Computed values

cleavage of the Ti–O bond of the titanium silicate cluster model TiF3-OSi(OH)3 by HF2⁻ in water, explicit solvation by 3 further H2O, 1 mol dm⁻³ etchant, mechanism in which the metal first coordinates the new ligand; ωB97M-V/SMD//B3LYP-D4 (remark: this method missed its lab check; in ωB97M-V/SMD it lies below a neighboring minimum, so is no barrier from that side; includes the metal's uptake of water; the metal may hold too few waters; forms with a further bridge, which can be much lower, were left out); ΔG(separated reactants → H-transfer TS3) at 25 °C -89.1 kJ/mol